{"compound": "amorphous IGZO (Ga:Zn:In = 37:33:30)", "method": "r2SCAN meta-GGA", "remark": "a learned potential made the glass", "total dielectric constant (electronic + ionic)": 13.1}
{"compound": "amorphous Hf19.8Zr17.6O38.2N24.4", "method": "r2SCAN meta-GGA", "remark": "a learned potential made the glass", "total dielectric constant (electronic + ionic)": 26.4}
{"compound": "amorphous Ge36Te35Se29", "method": "r²SCAN+rVV10", "remark": "a learned potential made the glass", "volumetric mass density [g/cc]": 4.921, "Young's modulus E [GPa]": 22.0, "average coordination number": 2.71, "average bond length d_avg [Å]": 2.534, "formation energy per atom (E_form) [eV atom⁻¹]": -0.0528}
{"compound": "amorphous iron-cobalt-zirconium-boron (53 at.% Fe, 21 at.% Co, 19 at.% Zr and 7 at.% B)", "method": "r2SCAN meta-GGA", "remark": "a learned potential made the glass", "volumetric mass density [g/cc]": 7.530, "average coordination number": 12.3, "average bond length d_avg [Å]": 2.657, "formation energy per atom (E_form) [eV atom⁻¹]": -0.00419}
{"compound": "amorphous HZO (Zr:Hf = 90:10)", "method": "r²SCAN+rVV10", "remark": "a learned potential made the glass", "volumetric mass density [g/cc]": 5.982, "Young's modulus E [GPa]": 148, "average cation coordination": 6.62, "average bond length d_avg [Å]": 2.134, "formation energy per atom (E_form) [eV atom⁻¹]": -3.68}
{"compound": "amorphous Al26.9Si10.2Y5.5O33.8N23.5", "method": "r²SCAN with HSE06's shift", "remark": "a learned potential made the glass", "calculated Tauc band gap [eV]": 4.63, "RI at 633 nm": 1.891}
{"compound": "amorphous Sn31In30Ga22W17 oxide", "method": "r²SCAN with HSE06's shift", "remark": "a learned potential made the glass", "calculated Tauc band gap [eV]": 3.34, "RI at 633 nm": 2.021}
{"compound": "amorphous Hf22.8Si11.8Sr4.7O34.6N26.1", "method": "r²SCAN+rVV10", "remark": "a learned potential made the glass", "volumetric mass density [g/cc]": 7.277, "Young's modulus E [GPa]": 126, "average cation coordination": 5.41, "average bond length d_avg [Å]": 2.112, "formation energy per atom (E_form) [eV atom⁻¹]": -2.58}
{"compound": "amorphous cobalt-aluminum-gallium-zirconium (56 at.% Co, 19 at.% Al, 14 at.% Ga and 11 at.% Zr)", "method": "r2SCAN meta-GGA", "remark": "a learned potential made the glass", "volumetric mass density [g/cc]": 7.276, "average coordination number": 12.3, "average bond length d_avg [Å]": 2.651, "formation energy per atom (E_form) [eV atom⁻¹]": -0.164}
{"compound": "amorphous Zn-Si-Sn-In-O (cation ratio Zn:Si:Sn:In = 51:27:13:9)", "method": "r2SCAN meta-GGA", "remark": "a learned potential made the glass", "total dielectric constant (electronic + ionic)": 10.5}
{"compound": "amorphous Si23.7Al10Ca4.6O51.2N10.5", "method": "r²SCAN with HSE06's shift", "remark": "a learned potential made the glass", "calculated Tauc band gap [eV]": 5.81, "RI at 633 nm": 1.638}
{"compound": "amorphous Zn-Ga-Al-O (cation ratio Zn:Ga:Al = 72:20:8)", "method": "r2SCAN meta-GGA", "remark": "a learned potential made the glass", "total dielectric constant (electronic + ionic)": 11.8}
{"compound": "amorphous Zn60Ga28In12 oxide", "method": "r²SCAN with HSE06's shift", "remark": "a learned potential made the glass", "RI at 633 nm": 2.023}
{"compound": "amorphous Al35.7Hf4.3Si3O34.8N22.2", "method": "r²SCAN+rVV10", "remark": "a learned potential made the glass", "volumetric mass density [g/cc]": 3.979, "Young's modulus E [GPa]": 178, "average cation coordination": 4.41, "average bond length d_avg [Å]": 1.872, "formation energy per atom (E_form) [eV atom⁻¹]": -2.45}
{"compound": "amorphous Si-Ca-K-O (cation ratio Si:Ca:K = 68:25:7)", "method": "r²SCAN with HSE06's shift", "remark": "a learned potential made the glass", "calculated Tauc band gap [eV]": 6.42, "RI at 633 nm": 1.553}
{"compound": "amorphous SiB0.63C0.222 (2.315 g/cm3)", "method": "r²SCAN+rVV10", "remark": "a learned potential made the glass", "Young's modulus E [GPa]": 147, "average bond length d_avg [Å]": 2.061, "formation energy per atom (E_form) [eV atom⁻¹]": 0.356, "pressure P [GPa]": -4.6}
{"compound": "amorphous Sb2S3", "method": "r2SCAN meta-GGA", "remark": "a learned potential made the glass", "total dielectric constant (electronic + ionic)": 19.6}
{"compound": "amorphous Y-doped Ta2O5 (14 cation % Y)", "method": "r²SCAN with HSE06's shift", "remark": "a learned potential made the glass", "calculated Tauc band gap [eV]": 4.64, "RI at 633 nm": 2.111}
{"compound": "amorphous silicon-antimony-tellurium-selenium (39 at.% Si, 19 at.% Sb, 11 at.% Te and 31 at.% Se)", "method": "r2SCAN meta-GGA", "remark": "a learned potential made the glass", "total dielectric constant (electronic + ionic)": 13.6}
{"compound": "amorphous germanium-selenium (43 at.% Ge and 57 at.% Se)", "method": "r²SCAN with HSE06's shift", "remark": "a learned potential made the glass", "RI at 1550 nm": 3.022}
{"compound": "amorphous Sn61Zn39 oxide", "method": "r2SCAN meta-GGA", "remark": "a learned potential made the glass", "total dielectric constant (electronic + ionic)": 14.8}
{"compound": "amorphous Al-Y-Hf-O (cation ratio Al:Y:Hf = 51:31:18)", "method": "r2SCAN meta-GGA", "remark": "a learned potential made the glass", "total dielectric constant (electronic + ionic)": 13.7}
{"compound": "amorphous (Zr0.4Hf0.3Si0.3)O2", "method": "r2SCAN meta-GGA", "remark": "a learned potential made the glass", "total dielectric constant (electronic + ionic)": 14.8}
{"compound": "amorphous Hf-Ta-O (cation ratio Hf:Ta = 56:44)", "method": "r²SCAN+rVV10", "remark": "a learned potential made the glass", "volumetric mass density [g/cc]": 8.395, "Young's modulus E [GPa]": 108, "average cation coordination": 5.98, "average bond length d_avg [Å]": 2.043, "formation energy per atom (E_form) [eV atom⁻¹]": -3.38}
{"compound": "amorphous Sn-In-Zr-O (cation ratio Sn:In:Zr = 52:35:13)", "method": "r²SCAN with HSE06's shift", "remark": "a learned potential made the glass", "calculated Tauc band gap [eV]": 2.58, "RI at 633 nm": 2.089}
{"compound": "amorphous Al16.6Si16.6Ca8.3O42N16.4", "method": "r²SCAN with HSE06's shift", "remark": "a learned potential made the glass", "calculated Tauc band gap [eV]": 5.28, "RI at 633 nm": 1.738}
{"compound": "amorphous (Hf0.88Ti0.12)O2", "method": "r²SCAN with HSE06's shift", "remark": "a learned potential made the glass", "calculated Tauc band gap [eV]": 4.25, "RI at 633 nm": 2.153}
{"compound": "amorphous Sb10Te75Se15", "method": "r²SCAN+rVV10", "remark": "a learned potential made the glass", "volumetric mass density [g/cc]": 5.679, "Young's modulus E [GPa]": 20.1, "average coordination number": 2.39, "average bond length d_avg [Å]": 2.812, "formation energy per atom (E_form) [eV atom⁻¹]": 0.0675}
{"compound": "amorphous Hf-Nb-O (cation ratio Hf:Nb = 69:31)", "method": "r²SCAN with HSE06's shift", "remark": "a learned potential made the glass", "calculated Tauc band gap [eV]": 4.22, "RI at 633 nm": 2.154}
{"compound": "amorphous tin-indium-tellurium-sulfur (11 at.% Sn, 7 at.% In, 6 at.% Te and 76 at.% S)", "method": "r²SCAN with HSE06's shift", "remark": "a learned potential made the glass; this method failed a lab check: Tauc gap, between like materials", "calculated Tauc band gap [eV]": 1.18}
{"compound": "amorphous Ga-Al-Si-Sn-O (cation ratio Ga:Al:Si:Sn = 35:27:20:18)", "method": "r2SCAN meta-GGA", "remark": "a learned potential made the glass", "total dielectric constant (electronic + ionic)": 10.0}
{"compound": "amorphous Si20.2La11.2Zr7.4O39.8N21.4", "method": "r2SCAN meta-GGA", "remark": "a learned potential made the glass", "total dielectric constant (electronic + ionic)": 16.2}